We ran ωB97M-V/SMD//B3LYP-D4 on the aqueous cleavage of the Hf-N bond of Hf(OH)3-NH2 (a cluster model of the oxidised surface of a nitride of Hf) by F⁻ (3 further explicit waters, etchant at 1 mol/L, a path on which the metal first binds the new group) (remark: this method missed its lab check; the change with temperature is unreliable; the metal has fewer neighbors than in many solids, so may react far more easily than its film; the metal may hold too few waters; ωB97M-V's barriers on metals are below measured ones) and found that its Gibbs free energy of activation ΔG‡ at 80 °C for the greatest climb from the reactants or any previously reached minimum is 46.9 kJ/mol and its log10 of the Eyring rate constant per bond (s⁻¹) at 80 °C and 1 M etchant is 5.9.

When the aqueous cleavage of the Si-O bond of Si(CH3)(OH)2-OSiH3 (a cluster model of a low-k organosilicate) by OH⁻ with N(CH3)4⁺ (3 further explicit waters, etchant at 1 mol/L, its parts already together, associative path) is calculated with ωB97M-V/SMD//B3LYP-D4 (remark: this method missed its lab check; the change with temperature is unreliable), the Gibbs free energy of activation ΔG‡ at 80 °C for the greatest climb from the reactants or any previously reached minimum is 63.1 kJ/mol and the per-bond log10 TST rate (rate in s⁻¹) for 1 M preassociated etchant at T = 80 °C is 3.5.

We ran ωB97M-V/SMD//B3LYP-D4 on In(OH)2(H2O)–PH2 + H2O (aqueous In–P cleavage, InP cluster model) (hydrolysis pathway, in pure water, 2 extra water molecules treated explicitly) (remark: this method missed its lab check; the change with temperature is unreliable; the metal has fewer neighbors than in many solids, so may react far more easily than its film; the metal may hold too few waters; ωB97M-V's barriers on metals are below measured ones) and found that its Gibbs free energy of activation ΔG‡ at 80 °C for the greatest climb from the reactants or any previously reached minimum is 105.8 kJ/mol, its log10 k (Eyring, per bond, k in s⁻¹, 80 °C, pure water) is -2.8, its Gibbs free energy of activation ΔG‡ at 160 °C for the greatest climb from the reactants or any previously reached minimum is 121.7 kJ/mol and its log10 k (Eyring, per bond, k in s⁻¹, 160 °C, pure water) is -1.7.

We ran ωB97M-V/SMD//B3LYP-D4 on the aqueous cleavage of the Si-O bond of Si(OH)F2-OSiH3 (a cluster model of SiO2) by F⁻ (no further explicit waters, etchant at 1 mol/L, associative path) (remark: this method missed its lab check; the change with temperature is unreliable; with so few waters the separated reactants lie too high, so the etchant seems too reactive) and found that its Gibbs free energy of activation ΔG‡ at 80 °C for the greatest climb from the reactants or any previously reached minimum is 93.3 kJ/mol and its log10 of the Eyring rate constant per bond (s⁻¹) at 80 °C and 1 M etchant is -0.9.

When the aqueous cleavage of the Ge-Si bond of Ge(SiH3)2F-SiH3 (a cluster model of SiGe) by HF (3 further explicit waters, etchant at 1 mol/L, associative path) is calculated with ωB97M-V/SMD//B3LYP-D4 (remark: this method missed its lab check; the change with temperature is unreliable; ωB97M-V's barriers for Ge and SiGe are far above those from measured etch rates), the Gibbs free energy of activation ΔG‡ at 80 °C for the greatest climb from the reactants or any previously reached minimum is 164.5 kJ/mol and the log10 of the Eyring rate constant per bond (s⁻¹) at 80 °C and 1 M etchant is -11.5.

We ran ωB97M-V/SMD//B3LYP-D4 on the aqueous cleavage of the Si-O bond of Si(OH)-O at a corner of the prism Si6O9, on the edge between its two triangles, whose other corners bear H (a cluster model of SiO2) by OH⁻ (microsolvated by 3 extra waters, 1 mol/L etchant, associative route) (remark: this method missed its lab check; the change with temperature is unreliable) and found that its Gibbs free energy of activation ΔG‡ at 80 °C for the greatest climb from the reactants or any previously reached minimum is 68.8 kJ/mol and its log10 of the Eyring rate constant per bond (s⁻¹) at 80 °C and 1 M etchant is 2.7.

We ran ωB97M-V/SMD//B3LYP-D4 on Si-N bond scission by aqueous H2SO4 in SiF3-NHSiH3 (a model cluster for Si3N4) (microsolvated by 3 additional H2O, c(preassociated etchant) = 1 mol/L, associative path) (remark: this method missed its lab check; the change with temperature is unreliable; rough, as its top isn't a saddle; ωB97M-V's Si-N barriers are far below those from measured etch rates) and found that its ΔG‡ at 80 °C (maximum rise in G from the reactants or any prior on- or off-path minimum) is 51.4 kJ/mol, its per-bond log10 TST rate (rate in s⁻¹) for 1 M preassociated etchant at T = 80 °C is 5.3, its ΔG‡ at 160 °C (maximum rise in G from the reactants or any prior on- or off-path minimum) is 67.0 kJ/mol and its per-bond log10 TST rate (rate in s⁻¹) for 1 M preassociated etchant at T = 160 °C is 4.9.

When aqueous Si-N bond scission in Si(NH2)3-NH2 (a cluster representing silicon nitride) by HF in the presence of H3O⁺ (microsolvated by 3 additional H2O, c(preassociated etchant) = 1 mol/L, associative path) is calculated with ωB97M-V/SMD//B3LYP-D4 (remark: this method missed its lab check; the change with temperature is unreliable; ωB97M-V's Si-N barriers are far below those from measured etch rates), the Gibbs free energy of activation ΔG‡ at 80 °C for the greatest climb from the reactants or any previously reached minimum is 28.2 kJ/mol and the per-bond log10 TST rate (rate in s⁻¹) for 1 M preassociated etchant at T = 80 °C is 8.7.

When Si–O bond scission by water in the low-k SiOCH cluster model Si(OSiH3)2(CH3)–OSiH3 under aqueous conditions (associative pathway in pure water, 3 extra explicit H2O) is calculated with ωB97M-V/SMD//B3LYP-D4 (remark: this method missed its lab check; the change with temperature is unreliable), the Gibbs free energy of activation ΔG‡ at 80 °C for the greatest climb from the reactants or any previously reached minimum is 124.7 kJ/mol, the log10 k (Eyring, per bond, k in s⁻¹, 80 °C, pure water) is -5.6, the Gibbs free energy of activation ΔG‡ at 160 °C for the greatest climb from the reactants or any previously reached minimum is 141.2 kJ/mol and the log10 k (Eyring, per bond, k in s⁻¹, 160 °C, pure water) is -4.1.

When the aqueous cleavage of the Si-N bond of Si(NH2)2(OH)-NHSiH3 (a cluster model of silicon nitride) by HO2⁻ (keeping its O-O bond) (microsolvated by 3 extra waters, 1 mol/L etchant, associative route) is calculated with ωB97M-V/SMD//B3LYP-D4 (remark: this method missed its lab check; the change with temperature is unreliable; ωB97M-V's Si-N barriers are far below those from measured etch rates), the Gibbs free energy of activation ΔG‡ at 80 °C for the greatest climb from the reactants or any previously reached minimum is 56.1 kJ/mol and the log10 of the Eyring rate constant per bond (s⁻¹) at 80 °C and 1 M etchant is 4.6.

We ran ωB97M-V/SMD//B3LYP-D4 on the aqueous cleavage of the Nb-O bond of NbO(OH)2-ONbO(OH)2 (a cluster model of Nb2O5) by F⁻ (3 further explicit waters, etchant at 1 mol/L, a path on which the metal first binds the new group) (remark: this method missed its lab check; the change with temperature is unreliable; the metal has fewer neighbors than in many solids, so may react far more easily than its film; the metal may hold too few waters; ωB97M-V's barriers on metals are below measured ones; forms with a further bridge, which can be much lower, were left out) and found that its Gibbs free energy of activation ΔG‡ at 80 °C for the greatest climb from the reactants or any previously reached minimum is 53.7 kJ/mol and its log10 of the Eyring rate constant per bond (s⁻¹) at 80 °C and 1 M etchant is 4.9.

We ran ωB97M-V/SMD//B3LYP-D4 on aqueous-phase scission of the silicon–tin bond in SiF3-SnH3 (a molecular model for SiGeSn) by the OH⁻ ion (microsolvated by 3 extra waters, 1 mol/L etchant, associative route) (remark: this method missed its lab check; the change with temperature is unreliable; rough, as its top isn't a saddle) and found that its Gibbs free energy of activation ΔG‡ at 80 °C for the greatest climb from the reactants or any previously reached minimum is 45.1 kJ/mol and its log10 of the Eyring rate constant per bond (s⁻¹) at 80 °C and 1 M etchant is 6.2.

We ran ωB97M-V/SMD//B3LYP-D4 on Si-F bond breaking in Si(OH)2F-F (etch species: OH⁻, solvent: water) (microsolvated by 3 extra waters, 1 mol/L etchant, associative route) (remark: this method missed its lab check; the change with temperature is unreliable) and found that its Gibbs free energy of activation ΔG‡ at 80 °C for the greatest climb from the reactants or any previously reached minimum is 55.6 kJ/mol and its log10 of the Eyring rate constant per bond (s⁻¹) at 80 °C and 1 M etchant is 4.6.

When the reaction Hf(OH)3-OHf(OH)3 + HO2⁻ (aq, Hf-O cleavage, anion O-O bond kept, HfO2 cluster model) (explicit solvation by 3 further H2O, 1 mol dm⁻³ etchant, mechanism in which the metal first coordinates the new ligand) is calculated with ωB97M-V/SMD//B3LYP-D4 (remark: this method missed its lab check; the change with temperature is unreliable; the metal has fewer neighbors than in many solids, so may react far more easily than its film; the metal may hold too few waters; ωB97M-V's barriers on metals are below measured ones; forms with a further bridge, which can be much lower, were left out), the Gibbs free energy of activation ΔG‡ at 80 °C for the greatest climb from the reactants or any previously reached minimum is 61.1 kJ/mol and the log10 of the Eyring rate constant per bond (s⁻¹) at 80 °C and 1 M etchant is 3.8.

We ran ωB97M-V/SMD//B3LYP-D4 on the aqueous cleavage of the Si-O bond of Si(OSiH3)2(CH3)-OSiH3 (a cluster model of a low-k organosilicate) by HF with acetic acid (microsolvated by 3 additional H2O, c(preassociated etchant) = 1 mol/L, associative path) (remark: this method missed its lab check; the change with temperature is unreliable) and found that its Gibbs free energy of activation ΔG‡ at 80 °C for the greatest climb from the reactants or any previously reached minimum is 83.4 kJ/mol and its per-bond log10 TST rate (rate in s⁻¹) for 1 M preassociated etchant at T = 80 °C is 0.5.

When Ge(SiH3)2F–SiH3 + H2O (aqueous Ge–Si cleavage, SiGe cluster model) (associative pathway in pure water, 3 extra explicit H2O) is calculated with ωB97M-V/SMD//B3LYP-D4 (remark: this method missed its lab check; the change with temperature is unreliable; ωB97M-V's barriers for Ge and SiGe are far above those from measured etch rates), the Gibbs free energy of activation ΔG‡ at 80 °C for the greatest climb from the reactants or any previously reached minimum is 175.0 kJ/mol, the log10 k (Eyring, per bond, k in s⁻¹, 80 °C, pure water) is -13.0, the Gibbs free energy of activation ΔG‡ at 160 °C for the greatest climb from the reactants or any previously reached minimum is 187.8 kJ/mol and the log10 k (Eyring, per bond, k in s⁻¹, 160 °C, pure water) is -9.7.

We ran ωB97M-V/SMD//B3LYP-D4 on Ge–Si bond oxidation in Ge(SiH3)3-SiH3 (SiGe cluster model) by aqueous H2O2 (3 additional explicit water molecules, 1 M etchant, single-step oxidation) (remark: this method missed its lab check; the change with temperature is unreliable; ωB97M-V's barriers for Ge and SiGe are far above those from measured etch rates) and found that its Gibbs free energy of activation ΔG‡ at 80 °C for the greatest climb from the reactants or any previously reached minimum is 132.6 kJ/mol and its log10 of the Eyring rate constant per bond (s⁻¹) at 80 °C and 1 M etchant is -6.7.

When the aqueous oxidation of the Si-Si bond of SiH2(OH)-SiH2BH3⁻ (a cluster model of boron-doped silicon) by peracetic acid (3 further explicit waters, etchant at 1 mol/L, multistep oxidation) is calculated with ωB97M-V/SMD//B3LYP-D4 (remark: this method missed its lab check; the change with temperature is unreliable), the Gibbs free energy of activation ΔG‡ at 80 °C for the greatest climb from the reactants or any previously reached minimum is 108.4 kJ/mol and the log10 of the Eyring rate constant per bond (s⁻¹) at 80 °C and 1 M etchant is -3.2.

When the aqueous cleavage of the Si-N bond of Si(OPO(OH)2)(OH)2-NHSiH3 (a cluster model of nitride in phosphoric acid) by F⁻ (3 further explicit waters, etchant at 1 mol/L, associative path) is calculated with ωB97M-V/SMD//B3LYP-D4 (remark: this method missed its lab check; the change with temperature is unreliable; ωB97M-V's Si-N barriers are far below those from measured etch rates), the Gibbs free energy of activation ΔG‡ at 80 °C for the greatest climb from the reactants or any previously reached minimum is 39.0 kJ/mol and the log10 of the Eyring rate constant per bond (s⁻¹) at 80 °C and 1 M etchant is 7.1.

When the breaking of the Si–C bond in Si(OH)2F-CH2SiH3 (model cluster for SiC or SiCO) by aqueous HF (adduct-free direct pathway, 1 M etchant, 3 added explicit waters) is calculated with ωB97M-V/SMD//B3LYP-D4 (remark: this method missed its lab check; the change with temperature is unreliable), the Gibbs free energy of activation ΔG‡ at 80 °C for the greatest climb from the reactants or any previously reached minimum is 162.7 kJ/mol and the log10 of the Eyring rate constant per bond (s⁻¹) at 80 °C and 1 M etchant is -11.2.

We ran ωB97M-V/SMD//B3LYP-D4 on the hydrolytic splitting of the Ge–Ge bond of the Ge model cluster GeH2(GeH3)-GeH3 in water with the help of HF (adduct-free direct pathway, 1 M etchant, 3 added explicit waters) (remark: this method missed its lab check; the change with temperature is unreliable; ωB97M-V's barriers for Ge and SiGe are far above those from measured etch rates) and found that its Gibbs free energy of activation ΔG‡ at 80 °C for the greatest climb from the reactants or any previously reached minimum is 174.5 kJ/mol and its log10 of the Eyring rate constant per bond (s⁻¹) at 80 °C and 1 M etchant is -12.9.

We ran ωB97M-V/SMD//B3LYP-D4 on Ga-N bond breaking by HCl(aq) in GaN modeled as a Ga(OH)2(H2O)-NH2 cluster (via initial addition of the incoming ligand to the metal, 1 M etchant as a preformed complex, 3 added explicit waters) (remark: this method missed its lab check; the change with temperature is unreliable; the metal has fewer neighbors than in many solids, so may react far more easily than its film; the metal may hold too few waters; ωB97M-V's barriers on metals are below measured ones) and found that its Gibbs free energy of activation ΔG‡ at 80 °C for the greatest climb from the reactants or any previously reached minimum is 39.5 kJ/mol and its per-bond log10 TST rate (rate in s⁻¹) for 1 M preassociated etchant at T = 80 °C is 7.0.

When the Si–H bond-breaking reaction of the model silicon cluster SiH(SiH3)2-H with HF2⁻ in water (no further explicit waters, etchant at 1 mol/L, associative path) is calculated with ωB97M-V/SMD//B3LYP-D4 (remark: this method missed its lab check; the change with temperature is unreliable; with so few waters the separated reactants lie too high, so the etchant seems too reactive), the Gibbs free energy of activation ΔG‡ at 80 °C for the greatest climb from the reactants or any previously reached minimum is 81.2 kJ/mol and the log10 of the Eyring rate constant per bond (s⁻¹) at 80 °C and 1 M etchant is 0.9.

We ran ωB97M-V/SMD//B3LYP-D4 on the aqueous cleavage of the Ga-N bond of [Ga(OH)3-NH2]⁻ (a cluster model of GaN in an alkali) by HF (3 further explicit waters, etchant at 1 mol/L, a path on which the metal first binds the new group) (remark: this method missed its lab check; the change with temperature is unreliable; the metal has fewer neighbors than in many solids, so may react far more easily than its film; the metal may hold too few waters; ωB97M-V's barriers on metals are below measured ones) and found that its Gibbs free energy of activation ΔG‡ at 80 °C for the greatest climb from the reactants or any previously reached minimum is 16.9 kJ/mol and its log10 of the Eyring rate constant per bond (s⁻¹) at 80 °C and 1 M etchant is 10.4.